At the r2SCAN+rVV10 level, a gain peak (mostly the O-H stretch of hydrogen-bonded OH bonded to two Hf) in the infrared difference spectrum (after less before, reacting groups only, field normal to the surface, 20 cm-1 line width) of the step OH* + EtSH → SEt* + H2O on hydroxylated monoclinic HfO2(-111), with 2.3 terminal OH and 2.3 bridging OH per nm² (1.3 nm² cell) (remark: such values missed their lab check in r2SCAN+rVV10; the product may have lower forms) shows a band position (harmonic approximation) of 3254 cm⁻¹.
According to transition-state theory on r2SCAN-D4//ωB97M-V, the gas-phase reaction BiBr3 + H2O → BiBr2(OH) + HBr (remark: not checked against measurements; the saddle lies below the separated products; the barrier from the reactants' complex may be much higher) has a log10(k_obs/s⁻¹) under pseudo-first-order conditions, 100 Pa co-reactant, 200 °C of -1.9, a log10(k_obs/s⁻¹) under pseudo-first-order conditions, 100 Pa co-reactant, 300 °C of -1.0 and a log10(k_obs/s⁻¹) under pseudo-first-order conditions, 100 Pa co-reactant, 400 °C of -0.4.
According to r2SCAN+rVV10, initially bare Si0.5Ge0.5(100), with buckled dimers (p(2×2)), after adsorbing 13.1 F per nm² (lateral cell area of 1.23 nm²) (remark: a rebuilt layer, which a real surface needn't reach; from a provisional projection; one random arrangement of the alloy) has a pre-modification ⟨ICOHP(Si–Ge)⟩ over unbroken backbonds of outward-displaced surface Si coordinated by 3 added F of -4.96 eV and an ICOHP_avg of retained Si–Ge back bonds following the modification step (lifted surface Si coordinated by 3 introduced F) of -6.07 eV.
At the HISS level, Hf on Al's site in alpha-Al2O3 (R-3c) (net spin 0 μB at charge +1 and 1 μB at charge 0) (remark: such barriers missed their lab check, and real ones can be far lower) shows an electron capture barrier Eb (classical, CCD, initial charge state q = +1) of 0.16 eV and an activation barrier for capture of an electron at charge +1, Marcus model of 0.16 eV.
According to r2SCAN with HSE06 band edges, a Ta-on-C substitution in 4H-SiC (substitutional site 2a, coordination number 4 with Si ligands, mean bond length at the site 1.89 Å) (remark: such peaks were too low in GaN) has a free-to-bound emission peak (radiative electron capture, initial q = +2) of 1.36 eV.
At the ωB97X-D3(BJ) level, the TS of the ligand exchange MoF6(g) + AlH3(g) → MoHF5(g) + AlH2F(g) (singlet PES, step 2/2) shows an imaginary frequency magnitude of 165 cm⁻¹, a Mo–Al distance for the extra bond between the two reactants of 3.09 Å, a bond order (Mayer) of the additional Mo···Al bonding interaction between the reactants of 0.14 and a Hirshfeld group charge Q of the atoms originating from the first reactant of -0.18 e.
According to HSE06, a native N interstitial in GaN (charge +1, spin 1, about Cs symmetry, nucleus: N with 4 Ga at 1.90 to 1.96 Å, 2.85 Å from the atom with the most spin, mean of 2 alike) has an isotropic ¹⁴N hfcc of 3.33 MHz, a nitrogen-14 anisotropic hyperfine parameter (A∥ − a)/2 of 0.84 MHz, a N↑ − N↓ in the atom's Voronoi cell of 0.029 electrons, a l = 0 projected spin population in the atom's PAW sphere of 0.003 electrons and a local p-channel spin population (PAW-sphere projection) of 0.019 electrons.
According to r2SCAN, La on Rh's site in Rh (Fm-3m) (remark: not checked against measurements) has a La defect formation energy (reference: elemental bulk La) of 0.39 eV.
At the r2SCAN+rVV10 level, bis(cyclopentadienyl)dimethylhafnium adsorbed on a full inhibitor layer of aniline (bound by aniline → C6H6N* + ½ H2; 2.0 per nm²), less one molecule per cell, on bare (110) face of tungsten (lateral cell area: 1.48 nm²) shows a minimum C(molecule)–W(surface) distance of 2.16 Å, a Δz of the precursor's Hf from the undisturbed layer's top heavy atom, positive above it of 1.9 Å and a net Bader charge of the adsorbed molecule of -1.21 e.
According to B3LYP-D4/C-PCM, the first transition state in the aqueous cleavage of the Si-C bond of SiF3-CH3 (a cluster model of a low-k organosilicate) by water (helped by ethylenediamine) (3 further explicit waters, etchant at 1 mol/L, associative path; at this point: Si-O forms and H transfer) has a Si–C(leaving group) distance of 1.819 Å, an imaginary frequency magnitude of 48 cm⁻¹, a forming Si–O bond distance of 2.943 Å and an entering group–reaction centre–leaving group angle of 80 deg.
According to r2SCAN, ruthenium at the Σ27 (115)[1-10] symmetric tilt boundary in face-centered cubic copper (solute coverage of one atom per 1.00 nm²) (remark: only its sign was checked against measurements) has a Rice-Wang change in cleavage work per impurity atom (negative when embrittling), impurity at its minimum-energy site on either cleaved surface of 0.20 eV and a W_sep(segregated) − W_sep(clean), solute at the lowest-energy site on either fracture surface of 0.03 J/m2.
At the r2SCAN level, Y-substituted Ga0.75Sc0.25N in the zinc blende structure, with an Y cation site fraction of 8.33% (zero external stress, random alloy modelled by one Ga32Sc12Y4N48 SQS) (remark: not checked against measurements) shows an a of 4.655 Å.
At the ωB97X-D3(BJ) level, gaseous NbH4⁺ (triplet, rearranged, cation of: niobium tetrahydride) shows a Hirshfeld partial charge on niobium of 0.93 e, a Hirshfeld atomic charge of each H of 0.01 e, a Hirshfeld spin population ρ_spin(Nb) of 1.92 and a Hirshfeld spin on each H of 0.02.
At the r2SCAN+rVV10 level, acetic acid adsorbed on β-Si3N4(0001) with 6.0 OH and 6.0 NH per nm² (molecular adsorbate, areal density 0.67 nm⁻²) (remark: the surface is metastable, as it has a lower form) shows a shortest hydrogen bond donated by surface O-H groups, H···O distance of 1.71 Å, a largest change in carbon-oxygen bond length on adsorption of -0.030 Å, a largest change in oxygen-hydrogen bond length on adsorption of 0.018 Å and a largest change in C-C bond length on adsorption of -0.008 Å.
According to LC-ωPBE-D3(BJ)/SMD//B3LYP-D4, aqueous Si-Ge scission with F⁻ as the etching species (Si(GeH3)F2-GeH3 cluster for SiGe) (3 additional explicit water molecules, 1 M etchant, associative mechanism) (remark: this method missed its lab check; ωB97M-V's barriers for Ge and SiGe are far above those from measured etch rates) has a ΔG‡ at 25 °C (maximum rise in G from the reactants or any prior minimum) of 65.2 kJ mol⁻¹ and a log₁₀(k_TST/s⁻¹) per bond (25 °C, [etchant] = 1 M) of 1.4.
According to PBE0-D3(BJ)//ωB97X-D3(BJ), gaseous PF2Cl (name: chlorodifluorophosphine) has an IP_vert of 11.22 eV.